Al₆Pt₃NbTa₂ (Cmmm) was studied in PET-OMat-S (machine-learned potential), where its compression modulus equals 161 GPa.